{"compound": "SrZnOS", "space_group": "Pnma", "method": "r²SCAN shifted to the HSE06 gap", "zero-frequency electronic refractive index": 2.03, "high-frequency relative permittivity": 4.13, "n at 589 nm": 2.10, "long-wavelength birefringence": 0.127, "optical birefringence at 589 nm": 0.148, "Abbe coefficient": 23}
{"compound": "Ba2PdCu3Sn4", "space_group": "P-4m2", "method": "r²SCAN", "V/N [A^3/atom]": 24}
{"compound": "NbNi₈", "space_group": "I4/mmm", "method": "r²SCAN", "niobium 4d density of states at the Fermi energy per eV per niobium atom": 0.30, "nickel 3d density of states at the Fermi energy per eV per nickel atom": 1.11}
{"compound": "HfCoRuIn", "space_group": "F-43m", "method": "r²SCAN", "Drude plasma energy ħΩ_p [eV]": 1.23, "rms band velocity at the Fermi level [×10⁵ m/s]": 2.57, "ρ0 × λ [×10⁻¹⁶ Ω m²]": 109}
{"compound": "Y2In", "space_group": "P-62m", "method": "r²SCAN", "net spin moment [μ_B/atom]": 0.5}
{"compound": "AgBa₂Ge₄Zn₃", "space_group": "P-4m2", "method": "r²SCAN", "real part of the dielectric function at 633 nm": 5.4, "imaginary dielectric function ε2(633 nm)": 15}
{"compound": "Sc3Zn2In", "space_group": "P4/mmm", "method": "r²SCAN", "net spin moment [μ_B/atom]": 0.0}
{"compound": "In₄Ti₅", "space_group": "I4/mmm", "method": "r²SCAN", "maximum ρλ over the transport axes [×10⁻¹⁶ Ω m²]": 84.8}